DFT results

- CoTiRhSe4 (space group Cm), (010) surface, 5.2 Å film: DFT (r2SCAN) nearest-neighbor distance averaged over all atoms 2.402 angstrom, distance between the top and bottom atomic planes of the slab 4.353 angstrom, smallest interatomic separation 2.337 angstrom
- BiBa4TeO (space group No. 11): DFT (PBEsol) electronic DOS in a window of about ±0.4 eV centered on the Fermi energy 0.691 states/eV per atom
- Ru3Ti5, thin (110)-oriented layer, about 9 Å thick: SOGGA WF 4.3 eV
- Zr2FeSi2 (space group P4/mbm), (100) surface, 9.2 Å film: DFT (r2SCAN) E_surf 2.2 J m-2